DFT results

We ran r2SCAN ΔSCF on an Al atom (bonded to 1 F at 1.95 Å and 8 Ti at 2.72 to 3.19 Å; bonded to the added F; in the electrode's outer plane) at F on O's site (1.8 Å into the amorphous HfO2 from the electrode's outer plane) in a stack of amorphous HfO2 layer between (001)-oriented Ti3AlC electrodes (remark: atoms' shifts narrowly missed their lab check; one small model of the interface; the stack's own moments are left out; the frozen core made Al's shifts 12% off in test molecules) and found that its ΔEB(Al 2p) relative to the electrode-interior average without the defect is 0.81 eV. When Sc(Al)-N(i) in AlN (charge -1, atom: Al with 5 N at 1.88 to 1.93 Å, 1.9 Å from the defect) is calculated with PBEsol ΔSCF on r2SCAN geometries (remark: such values missed their lab check, which had only other elements), the ΔEB(Al 2p) relative to the perfect crystal is -0.82 eV. We ran PBEsol ΔSCF on HSE06+D3(BJ) geometries on an Al atom (bonded to 3 O at 1.71 to 1.86 Å and 1 S at 2.23 Å; bonded to the added S; 2.1 Å into the amorphous Al2O3 from the interface) at S on O's site (charge 0; 1.0 Å into the amorphous Al2O3 from the interface) in a stack of a-Al2O3/1L-MoS2 heterostructure (remark: atoms' shifts narrowly missed their lab check; one small model of the interface; the frozen core made Al's shifts 12% off in test molecules) and found that its ΔBE (Al 2p, same atom, with defect minus without) is -0.25 eV, its initial-state term of ΔEB(Al 2p) relative to the same atom in the defect-free model is 0.05 eV and its final-state contribution to the Al 2p core-level shift relative to the same atom without the defect is -0.30 eV. We ran PBEsol ΔSCF on HSE06 geometries on an Al atom (bonded to 3 N at 1.85 to 1.86 Å; 2.0 Å from the defect's centre; 3.5 Å into the Al0.25Ga0.75N from the interface at the N face (000-1) of GaN) at an N vacancy (charge +1; 4.1 Å into the Al0.25Ga0.75N from the interface at the N face (000-1) of GaN) in a stack of fully strained Al0.25Ga0.75N on (0001) GaN (remark: atoms' shifts narrowly missed their lab check; one small model of the interface; the alloy is an ordered stand-in; the frozen core made Al's shifts 12% off in test molecules) and found that its Al 2p XPS peak shift towards higher binding energy from the mean peak position inside defect-free Al0.25Ga0.75N is 0.70 eV, its initial-state term of the Al 2p XPS chemical shift, measured from the mean peak position within the Al0.25Ga0.75N layer of the defect-free model is 1.04 eV and its ΔEB(Al 2p), final-state component, referred to the average line inside the Al0.25Ga0.75N in the defect-free structure is -0.34 eV. We ran HSE06 ΔSCF on an Al atom (bonded to 5 O at 1.71 to 2.08 Å; 3.2 Å from the defect's centre; 0.8 Å into the amorphous Al2O3 from the interface) at an O vacancy (charge +2; 0.1 Å into the amorphous Al2O3 from the interface) in a stack of amorphous HfO2 on amorphous Al2O3 (remark: atoms' shifts narrowly missed their lab check; one small model of the interface; includes a wider rearrangement of the stack; atoms move off their sites; a lower structure may be missing; the frozen core made Al's shifts 12% off in test molecules) and found that its ΔBE (Al 2p, same atom, with defect minus without) is 0.29 eV. We ran r2SCAN ΔSCF on HSE06 geometries on an Al atom (bonded to 4 O at 1.71 to 1.78 Å; 4.9 Å from the defect's centre; 0.9 Å into the amorphous Al2O3 from the interface) at an O vacancy with added H (charge +3; 2.1 Å into the amorphous InGaZnO4 from the interface) in a stack of non-crystalline Al2O3 layer over a non-crystalline InGaZnO4 underlayer (remark: atoms' shifts narrowly missed their lab check; one small model of the interface; includes a wider rearrangement of the stack; an unsure alignment; atoms move off their sites; the passivant doesn't stay bonded at the defect; the frozen core made Al's shifts 12% off in test molecules) and found that its Al 2p core-level shift with respect to the mean binding energy in the interior of a-Al2O3 without the defect is 0.32 eV.